Computed values

Hf substituting for Ti (11-fold site) in Ti2Pd3Si2 [R3m] (1 in 8) was studied in PBEsol, where its DOS within ~0.4 eV of EF equals 0.442 states/eV per atom. The (11-20) face of ScAlO3 [R3c, No. 161] (film thickness 5.1 Å) was studied in PBE, where its EA equals 2.63 eV. Within PBEsol, substitutional Ni on the Co site (Ni_{Co}) in TaCo2 [Fd-3m, No. 227] (1/16 substitution) is found to have a DOS within ~0.4 eV of EF of 1.373 states/eV per atom, a near-EF spin polarization of -7.99 % and a highest spin moment of any atom of 0.255 μB. Substitutional Ag on the Sr site (Ag_{Sr}) in strontiofluorite (SrF2) (1/8 substitution) was studied in LDA, where its net μ_spin per cell equals 1 μB and its highest spin moment of any atom equals 0.562 μB.